DFT results

With RPBE//rev-vdW-DF2, we obtain for the reaction CH3CH2CH2C* → CH3CH2CHC* + H* on Si-terminated C49-TiSi2(021) (axes a < c < b) (remark: not checked against measurements) a reaction energy (each species adsorbed separately) of 0.41 eV.